Computed values

V2Mn3Al in P4/mmm was studied in PBEsol, where its N(E) within ~0.2 eV of E_F equals 0.832 states/eV per atom, its electron spin polarization in an energy window around E_F equals -73.64 %, its arithmetic mean of the Voigt and Reuss shear moduli equals 102.9 GPa, its VRH Young's modulus equals 266.0 GPa, its elastic stiffness constant C11 equals 385.8 GPa and its elastic stiffness constant C12 equals 118.5 GPa. Pb2CGe in R3m was studied in LDA, where its N(E) within ~0.2 eV of E_F equals 0.248 states/eV per atom and its mean Fermi velocity ⟨v_F⟩ equals 5.554 10⁵ m/s. Within OFR2, Au3Ag7 in C2/m is found to have a N(E) within ~0.2 eV of E_F of 0.276 states/eV per atom. The (110) surface of Fe5CoPt4 in Pmmm (8.6 Å film) was studied in PBEsol, where its N(E) within ~0.2 eV of E_F equals 0.958 states/eV per atom, its electron spin polarization in an energy window around E_F equals -55.64 % and its largest local spin magnetic moment μ_spin equals 3.089 μ_B. Within PBEsol, a Ni3Sn-type UPt3(0001) slab (5.0 Å film) is found to have a N(E) within ~0.2 eV of E_F of 1.871 states/eV per atom, an electron spin polarization in an energy window around E_F of 82.20 % and a largest local spin magnetic moment μ_spin of 1.462 μ_B. The (010) surface of La4RuAu in C2/c (12.7 Å film) was studied in HSE06, where its N(E) within ~0.2 eV of E_F equals 0.812 states/eV per atom. a ScMnRuSi2(100) slab in I-4m2 (5.8 Å film) was studied in r2SCAN+rVV10, where its N(E) within ~0.2 eV of E_F equals 0.477 states/eV per atom, its electron spin polarization in an energy window around E_F equals 0.51 % and its largest local spin magnetic moment μ_spin equals 3.677 μ_B. a BaPt2As2(100) slab in I4/mmm (4.5 Å film) was studied in LDA, where its N(E) within ~0.2 eV of E_F equals 0.882 states/eV per atom. Within BEEF-vdW, Ga2AsSb in P21 is found to have a N(E) within ~0.2 eV of E_F of 0.392 states/eV per atom. A (001) film of Rh4Pd (about 14 Å thick ({110} on the underlying cubic axes), with Ir for the outermost Rh) was studied in PBEsol, where its N(E) within ~0.2 eV of E_F equals 1.556 states/eV per atom. The (11-20) surface of MgLaSc2Pd4 in R-3m (4.6 Å film) was studied in r2SCAN, where its N(E) within ~0.2 eV of E_F equals 0.716 states/eV per atom. Within TM, a Zr2CSi(100) slab in Pmn21 (6.4 Å film) is found to have a N(E) within ~0.2 eV of E_F of 0.449 states/eV per atom. Within r2SCAN, the (10-10) surface of RuB in P63/mmc (7.4 Å film) is found to have a N(E) within ~0.2 eV of E_F of 0.447 states/eV per atom. A (100) film of WRh2Cu (about 8 Å thick ({110} on the underlying tetragonal axes), with Ag for the outermost Cu) was studied in PBEsol, where its N(E) within ~0.2 eV of E_F equals 1.008 states/eV per atom. Within WC, a ScAu5(10-10) slab in P-62m (4.3 Å film) (remark: doubtful) is found to have a N(E) within ~0.2 eV of E_F of 0.603 states/eV per atom. Within BLYP, the (110) surface of zircon-type yttrium chromate(V) (10.0 Å film) is found to have a N(E) within ~0.2 eV of E_F of 0.567 states/eV per atom, an electron spin polarization in an energy window around E_F of 99.72 % and a largest local spin magnetic moment μ_spin of 1.281 μ_B.